crystal	case	functional	remark	result
amorphous SiO2 with one OH group to six Si (modelled as Si36O75H6)	one Ar atom	transition-state theory on PBE0-D3(BJ) on r2SCAN+rVV10 geometries	not checked against measurements; the glass is a bond-switching model; uncertain by an order of magnitude or more; a real film may be far more permeable	decadic logarithm of the gas permeability coefficient in mol/(m s Pa), low-concentration limit, 25 °C, median of 5 model cells -31.5; decadic logarithm of the gas permeability coefficient in mol/(m s Pa), low-concentration limit, 200 °C, median of 5 model cells -25.1; decadic logarithm of the gas permeability coefficient in mol/(m s Pa), low-concentration limit, 400 °C, median of 5 model cells -21.8
Si30C10O55H30 model of organosilicate glass (SiCOH) with a methyl-to-silicon ratio of 1:3	one NH3 molecule, at one cell's bottleneck, centred 1.92 Å from the nearest atom of the undisturbed glass, closest contact N to H 2.20 Å	transition-state theory on r2SCAN+rVV10	not checked against measurements; the glass is a bond-switching model; uncertain by an order of magnitude or more; a real film may be far more permeable	log₁₀ gas permeability in mol·m/(m²·s·Pa), that cell, dilute limit, 200 °C -14.3; log₁₀ gas permeability in mol·m/(m²·s·Pa), that cell, dilute limit, 400 °C -14.3
amorphous silicon oxycarbide with 9% C and no H (modelled as Si42C10O64)	one NO molecule	transition-state theory on r2SCAN+rVV10	not checked against measurements; the glass is a bond-switching model; the search can miss sites where the gas takes an electron or reacts; uncertain by an order of magnitude or more; a real film may be far more permeable; in some cells what the saddle joins is unconfirmed, or the top is approximate, as no saddle converged, or the barrier is only a lower bound for its path	decadic logarithm of the gas permeability coefficient in mol/(m s Pa), low-concentration limit, 25 °C, median of 5 model cells -20.8; decadic logarithm of the gas permeability coefficient in mol/(m s Pa), low-concentration limit, 200 °C, median of 5 model cells -18.8; decadic logarithm of the gas permeability coefficient in mol/(m s Pa), low-concentration limit, 400 °C, median of 5 model cells -17.7; decadic logarithm of the gas permeability coefficient in mol/(m s Pa), low-concentration limit, 900 °C, median of 5 model cells -16.5
hydrogenated amorphous silicon carbide (SiC:H) with 42% H (modelled as Si40C44H60)	one HF molecule	transition-state theory on r2SCAN+rVV10	not checked against measurements; the glass is a bond-switching model; may hold only below about 10^4 Pa; uncertain by an order of magnitude or more; a real film may be far more permeable	decadic logarithm of the gas permeability coefficient in mol/(m s Pa), low-concentration limit, 25 °C, median of 5 model cells -27.0
bridged organosilica glass (SiCOH) with 25% CH2 and 75% O bridges (simulated as Si32C16O48H32)	one Ar atom	transition-state theory on r2SCAN on r2SCAN+rVV10 geometries	not checked against measurements; the glass is a bond-switching model; uncertain by an order of magnitude or more; a real film may be far more permeable	decadic logarithm of the gas permeability coefficient in mol/(m s Pa), low-concentration limit, 200 °C, median of 5 model cells -22.9; decadic logarithm of the gas permeability coefficient in mol/(m s Pa), low-concentration limit, 400 °C, median of 5 model cells -20.1
Si30B8O72 model of borosilicate glass with four B for every 15 Si	one Ar atom, at one cell's bottleneck, in a ring of 8 Si and 8 O atoms, centred 2.04 Å from the nearest atom of the undisturbed glass, closest contact Ar to O 2.73 Å	transition-state theory on r2SCAN+rVV10	not checked against measurements; the glass is a bond-switching model; uncertain by an order of magnitude or more; a real film may be far more permeable	log₁₀ gas permeability in mol·m/(m²·s·Pa), that cell, dilute limit, 200 °C -22.9; log₁₀ gas permeability in mol·m/(m²·s·Pa), that cell, dilute limit, 400 °C -20.1; log₁₀ gas permeability in mol·m/(m²·s·Pa), that cell, dilute limit, 900 °C -17.2
Si28B24N54C8H10 model of amorphous SiBCN with 8 at.% hydrogen	one Ar atom	transition-state theory on PBE0-D3(BJ) on r2SCAN+rVV10 geometries	not checked against measurements; the glass is a bond-switching model; may hold only below about 10^5 Pa; uncertain by an order of magnitude or more; a real film may be far more permeable	decadic logarithm of the gas permeability coefficient in mol/(m s Pa), low-concentration limit, 25 °C, median of 5 model cells -39.0
hydrogenated silicon nitride glass (SiN:H, H atomic fraction 20%) represented by Si44N62H26	one CO molecule, at one cell's bottleneck, centred 1.47 Å from the nearest atom of the undisturbed glass, closest contact C to H 1.99 Å	transition-state theory on r2SCAN+rVV10	not checked against measurements; the glass is a bond-switching model; for the intact gas, which may also react with the glass; what the saddle joins is unconfirmed; uncertain by an order of magnitude or more; a real film may be far more permeable	log₁₀ gas permeability in mol·m/(m²·s·Pa), that cell, dilute limit, 25 °C -70.4; log₁₀ gas permeability in mol·m/(m²·s·Pa), that cell, dilute limit, 200 °C -50.2; log₁₀ gas permeability in mol·m/(m²·s·Pa), that cell, dilute limit, 400 °C -39.9
amorphous Si28B6P4O75 (BPSG, 3 B : 2 P : 14 Si)	one Ar atom, at one cell's bottleneck, in a ring of 7 Si, 1 B and 8 O atoms, centred 1.64 Å from the nearest atom of the undisturbed glass, closest contact Ar to B 2.52 Å	transition-state theory on r2SCAN+rVV10	not checked against measurements; the glass is a bond-switching model; uncertain by an order of magnitude or more; a real film may be far more permeable	log₁₀ gas permeability in mol·m/(m²·s·Pa), that cell, dilute limit, 25 °C -41.5; log₁₀ gas permeability in mol·m/(m²·s·Pa), that cell, dilute limit, 200 °C -31.3; log₁₀ gas permeability in mol·m/(m²·s·Pa), that cell, dilute limit, 400 °C -26.2; log₁₀ gas permeability in mol·m/(m²·s·Pa), that cell, dilute limit, 900 °C -21.0
porous organosilicate glass (SiCOH) with two methyl groups to three Si (modelled as Si27C18O45H54)	one H2O molecule, at one cell's bottleneck, centred 2.9 Å from the nearest atom of the undisturbed glass, closest contact H to O 2.08 Å	transition-state theory on r2SCAN+rVV10	this method missed its lab check on average over such films; the glass is a bond-switching model; a lower path may be missing; uncertain by an order of magnitude or more; a real film may be far more permeable	log₁₀ gas permeability in mol·m/(m²·s·Pa), that cell, dilute limit, 200 °C -11.6; log₁₀ gas permeability in mol·m/(m²·s·Pa), that cell, dilute limit, 400 °C -12.1
densified amorphous SiO2	one CH4 molecule	transition-state theory on rev-vdW-DF2 on r2SCAN+rVV10 geometries	not checked against measurements; the glass is a bond-switching model; uncertain by an order of magnitude or more; a real film may be far more permeable	decadic logarithm of the gas permeability coefficient in mol/(m s Pa), low-concentration limit, 25 °C, median of 5 model cells -64.7; decadic logarithm of the gas permeability coefficient in mol/(m s Pa), low-concentration limit, 200 °C, median of 5 model cells -46.5; decadic logarithm of the gas permeability coefficient in mol/(m s Pa), low-concentration limit, 400 °C, median of 5 model cells -37.3; decadic logarithm of the gas permeability coefficient in mol/(m s Pa), low-concentration limit, 900 °C, median of 5 model cells -27.9
Si22C22O33H66 supercell representing low-k OSG (SiCOH) with one terminal methyl per Si	one H2 molecule, at one cell's bottleneck, centred 1.28 Å from the nearest atom of the undisturbed glass, closest contact H to H 2.20 Å	transition-state theory on r2SCAN+rVV10	not checked against measurements; the glass is a bond-switching model; uncertain by an order of magnitude or more; a real film may be far more permeable	log₁₀ gas permeability in mol·m/(m²·s·Pa), that cell, dilute limit, 25 °C -16.5; log₁₀ gas permeability in mol·m/(m²·s·Pa), that cell, dilute limit, 200 °C -15.0; log₁₀ gas permeability in mol·m/(m²·s·Pa), that cell, dilute limit, 400 °C -14.2
phosphorus-doped oxide (PSG) with 1 P per 8 Si (Si32P4O74 cell)	one He atom, at one cell's bottleneck, in a ring of 5 Si, 1 P and 6 O atoms, centred 2.12 Å from the nearest atom of the undisturbed glass, closest contact He to O 2.33 Å	transition-state theory on r2SCAN+rVV10	not checked against measurements; the glass is a bond-switching model; uncertain by an order of magnitude or more; a real film may be far more permeable	log₁₀ gas permeability in mol·m/(m²·s·Pa), that cell, dilute limit, 25 °C -18.7; log₁₀ gas permeability in mol·m/(m²·s·Pa), that cell, dilute limit, 200 °C -16.7; log₁₀ gas permeability in mol·m/(m²·s·Pa), that cell, dilute limit, 400 °C -15.7; log₁₀ gas permeability in mol·m/(m²·s·Pa), that cell, dilute limit, 900 °C -14.6
amorphous phase of GeS2	one He atom, at one cell's bottleneck, centred 2.25 Å from the nearest atom of the undisturbed glass, closest contact He to S 2.66 Å	transition-state theory on r2SCAN+rVV10	not checked against measurements; a learned potential made the glass; uncertain by an order of magnitude or more; a real film may be far more permeable	log₁₀ gas permeability in mol·m/(m²·s·Pa), that cell, dilute limit, 25 °C -19.1; log₁₀ gas permeability in mol·m/(m²·s·Pa), that cell, dilute limit, 200 °C -16.9; log₁₀ gas permeability in mol·m/(m²·s·Pa), that cell, dilute limit, 400 °C -15.8
amorphous phase of Nb2O5	one H2 molecule	transition-state theory on PBE0-D3(BJ) on r2SCAN+rVV10 geometries	not checked against measurements; a learned potential made the glass; uncertain by an order of magnitude or more; a real film may be far more permeable	decadic logarithm of the gas permeability coefficient in mol/(m s Pa), low-concentration limit, 25 °C, median of 5 model cells -26.5; decadic logarithm of the gas permeability coefficient in mol/(m s Pa), low-concentration limit, 200 °C, median of 5 model cells -21.6; decadic logarithm of the gas permeability coefficient in mol/(m s Pa), low-concentration limit, 400 °C, median of 5 model cells -19.1
amorphous HfO2	one Ne atom	transition-state theory on r2SCAN+rVV10	not checked against measurements; a learned potential made the glass; uncertain by an order of magnitude or more; a real film may be far more permeable; in some cells the gas only turns or shifts at the saddle, or a lower path may be missing	decadic logarithm of the gas permeability coefficient in mol/(m s Pa), low-concentration limit, 25 °C, median of 5 model cells -63.4; decadic logarithm of the gas permeability coefficient in mol/(m s Pa), low-concentration limit, 200 °C, median of 5 model cells -45.2; decadic logarithm of the gas permeability coefficient in mol/(m s Pa), low-concentration limit, 400 °C, median of 5 model cells -36.0
hydrogenated amorphous carbon (a-C:H) with 36% H (modelled as C96H54)	one CO2 molecule, at one cell's bottleneck, in a ring of 17 C atoms, centred 1.46 Å from the nearest atom of the undisturbed glass, closest contact O to H 1.98 Å	transition-state theory on r2SCAN+rVV10	not checked against measurements; the glass is a bond-switching model; may hold only below about 10^4 Pa; for the intact gas, which may also react with the glass; uncertain by an order of magnitude or more; a real film may be far more permeable	log₁₀ gas permeability in mol·m/(m²·s·Pa), that cell, dilute limit, 25 °C -48.0
amorphous MgSiO3	one H2 molecule	transition-state theory on r2SCAN+rVV10	not checked against measurements; a learned potential made the glass; uncertain by an order of magnitude or more; a real film may be far more permeable; in some cells counted from a lower form of the glass, or a lower path may be missing	decadic logarithm of the gas permeability coefficient in mol/(m s Pa), low-concentration limit, 25 °C, median of 5 model cells -37.8; decadic logarithm of the gas permeability coefficient in mol/(m s Pa), low-concentration limit, 200 °C, median of 5 model cells -28.8; decadic logarithm of the gas permeability coefficient in mol/(m s Pa), low-concentration limit, 400 °C, median of 5 model cells -24.3; decadic logarithm of the gas permeability coefficient in mol/(m s Pa), low-concentration limit, 900 °C, median of 5 model cells -19.6
hydrogenated amorphous silicon, with 10% H (modelled as H12Si108)	one CH4 molecule	transition-state theory on r2SCAN+rVV10	not checked against measurements; a learned potential made the glass; uncertain by an order of magnitude or more; a real film may be far more permeable; in some cells a lower path may be missing, or what the saddle joins is unconfirmed, or the barrier is only a lower bound for its path, or one of the path's saddles is unconfirmed, so the barrier may be too low	decadic logarithm of the gas permeability coefficient in mol/(m s Pa), low-concentration limit, 25 °C, median of 5 model cells -96.4; decadic logarithm of the gas permeability coefficient in mol/(m s Pa), low-concentration limit, 200 °C, median of 5 model cells -66.5; decadic logarithm of the gas permeability coefficient in mol/(m s Pa), low-concentration limit, 400 °C, median of 5 model cells -51.2
hydrogenated amorphous SiCN with 21 atomic percent hydrogen (simulated as Si46N32C26H28)	one HF molecule	transition-state theory on PBE0-D3(BJ) on r2SCAN+rVV10 geometries	not checked against measurements; the glass is a bond-switching model; for the intact gas, which may also react with the glass; may be too low, as a cell with no path isn't counted; uncertain by an order of magnitude or more; a real film may be far more permeable; in some cells the gas reacts beyond the saddle, or one of the path's saddles is unconfirmed, so the barrier may be too low	decadic logarithm of the gas permeability coefficient in mol/(m s Pa), low-concentration limit, 200 °C, median of 3 model cells -19.3; decadic logarithm of the gas permeability coefficient in mol/(m s Pa), low-concentration limit, 400 °C, median of 3 model cells -17.8
amorphous Al2O3	one Kr atom	transition-state theory on r2SCAN+rVV10	not checked against measurements; a learned potential made the glass; uncertain by an order of magnitude or more; a real film may be far more permeable; in some cells the gas only turns or shifts at the saddle, or one of the path's saddles is unconfirmed, so the barrier may be too low, or a lower path may be missing, or the top is approximate, as no saddle converged	decadic logarithm of the gas permeability coefficient in mol/(m s Pa), low-concentration limit, 25 °C, median of 5 model cells -123.0; decadic logarithm of the gas permeability coefficient in mol/(m s Pa), low-concentration limit, 200 °C, median of 5 model cells -82.8; decadic logarithm of the gas permeability coefficient in mol/(m s Pa), low-concentration limit, 400 °C, median of 5 model cells -62.4
amorphous phase of Si4O5N2	one CO2 molecule	transition-state theory on r2SCAN on r2SCAN+rVV10 geometries	not checked against measurements; a learned potential made the glass; for the intact gas, which may also react with the glass; uncertain by an order of magnitude or more; a real film may be far more permeable	decadic logarithm of the gas permeability coefficient in mol/(m s Pa), low-concentration limit, 25 °C, median of 5 model cells -47.2; decadic logarithm of the gas permeability coefficient in mol/(m s Pa), low-concentration limit, 200 °C, median of 5 model cells -35.6; decadic logarithm of the gas permeability coefficient in mol/(m s Pa), low-concentration limit, 400 °C, median of 5 model cells -29.6; decadic logarithm of the gas permeability coefficient in mol/(m s Pa), low-concentration limit, 900 °C, median of 5 model cells -23.5
amorphous phase of ZrSiO4	one He atom, at one cell's bottleneck, in a ring of 2 Zr, 4 Si and 6 O atoms, centred 1.8 Å from the nearest atom of the undisturbed glass, closest contact He to O 2.10 Å	transition-state theory on r2SCAN+rVV10	this method missed its lab check on average over such films; a learned potential made the glass; uncertain by an order of magnitude or more; a real film may be far more permeable	log₁₀ gas permeability in mol·m/(m²·s·Pa), that cell, dilute limit, 25 °C -31.4; log₁₀ gas permeability in mol·m/(m²·s·Pa), that cell, dilute limit, 200 °C -24.8; log₁₀ gas permeability in mol·m/(m²·s·Pa), that cell, dilute limit, 400 °C -21.4; log₁₀ gas permeability in mol·m/(m²·s·Pa), that cell, dilute limit, 900 °C -18.0
amorphous HfSiO4	one Ar atom, at one cell's bottleneck, in a ring of 3 Hf, 2 Si and 5 O atoms, centred 2.04 Å from the nearest atom of the undisturbed glass, closest contact Ar to O 2.58 Å	transition-state theory on r2SCAN+rVV10	not checked against measurements; a learned potential made the glass; uncertain by an order of magnitude or more; a real film may be far more permeable	log₁₀ gas permeability in mol·m/(m²·s·Pa), that cell, dilute limit, 25 °C -52.4; log₁₀ gas permeability in mol·m/(m²·s·Pa), that cell, dilute limit, 200 °C -38.4; log₁₀ gas permeability in mol·m/(m²·s·Pa), that cell, dilute limit, 400 °C -31.2; log₁₀ gas permeability in mol·m/(m²·s·Pa), that cell, dilute limit, 900 °C -24.0
amorphous SiOCN with 11% H (modelled as Si40O40N18C10H14)	one HCl molecule	transition-state theory on PBE0-D3(BJ) on r2SCAN+rVV10 geometries	not checked against measurements; the glass is a bond-switching model; may hold only below about 10^3 Pa; for the intact gas, which may also react with the glass; uncertain by an order of magnitude or more; a real film may be far more permeable	decadic logarithm of the gas permeability coefficient in mol/(m s Pa), low-concentration limit, 25 °C, median of 5 model cells -32.7
SiOₓ glass (x = 1.75, simulated as Si40O70)	one H2O molecule	transition-state theory on PBE0-D3(BJ) on r2SCAN+rVV10 geometries	not checked against measurements; the glass is a bond-switching model; may hold only below about 10^3 Pa; uncertain by an order of magnitude or more; a real film may be far more permeable	decadic logarithm of the gas permeability coefficient in mol/(m s Pa), low-concentration limit, 25 °C, median of 5 model cells -23.2
sp²-bonded amorphous BN	one N2 molecule, at one cell's bottleneck, in a ring of 9 B and 9 N atoms, centred 2.13 Å from the nearest atom of the undisturbed glass, closest contact N to N 2.48 Å	transition-state theory on r2SCAN+rVV10	not checked against measurements; the glass is a bond-switching model; for the intact gas, which may also react with the glass; uncertain by an order of magnitude or more; a real film may be far more permeable	log₁₀ gas permeability in mol·m/(m²·s·Pa), that cell, dilute limit, 25 °C -35.8; log₁₀ gas permeability in mol·m/(m²·s·Pa), that cell, dilute limit, 200 °C -28.1; log₁₀ gas permeability in mol·m/(m²·s·Pa), that cell, dilute limit, 400 °C -24.2
fluorosilicate glass (SiOF) with 7% F (modelled as Si36F8O68)	one Cl2 molecule	transition-state theory on r2SCAN on r2SCAN+rVV10 geometries	not checked against measurements; the glass is a bond-switching model; uncertain by an order of magnitude or more; a real film may be far more permeable	decadic logarithm of the gas permeability coefficient in mol/(m s Pa), low-concentration limit, 200 °C, median of 5 model cells -31.5; decadic logarithm of the gas permeability coefficient in mol/(m s Pa), low-concentration limit, 400 °C, median of 5 model cells -26.9; decadic logarithm of the gas permeability coefficient in mol/(m s Pa), low-concentration limit, 900 °C, median of 5 model cells -22.1
amorphous phase of AlN	one Ar atom, at one cell's bottleneck, in a ring of 5 Al and 5 N atoms, centred 1.68 Å from the nearest atom of the undisturbed glass, closest contact Ar to N 2.36 Å	transition-state theory on r2SCAN+rVV10	not checked against measurements; a learned potential made the glass; bonds of the glass change; a lower path may be missing; uncertain by an order of magnitude or more; a real film may be far more permeable	log₁₀ gas permeability in mol·m/(m²·s·Pa), that cell, dilute limit, 25 °C -141.2; log₁₀ gas permeability in mol·m/(m²·s·Pa), that cell, dilute limit, 200 °C -94.4; log₁₀ gas permeability in mol·m/(m²·s·Pa), that cell, dilute limit, 400 °C -70.6
amorphous phase of Al2SiO5	one H2O molecule	transition-state theory on rev-vdW-DF2 on r2SCAN+rVV10 geometries	not checked against measurements; a learned potential made the glass; for the intact gas, which may also react with the glass; uncertain by an order of magnitude or more; a real film may be far more permeable; in some cells a lower path may be missing, or one of the path's saddles is unconfirmed, so the barrier may be too low	decadic logarithm of the gas permeability coefficient in mol/(m s Pa), low-concentration limit, 200 °C, median of 5 model cells -27.4; decadic logarithm of the gas permeability coefficient in mol/(m s Pa), low-concentration limit, 400 °C, median of 5 model cells -24.1; decadic logarithm of the gas permeability coefficient in mol/(m s Pa), low-concentration limit, 900 °C, median of 5 model cells -20.7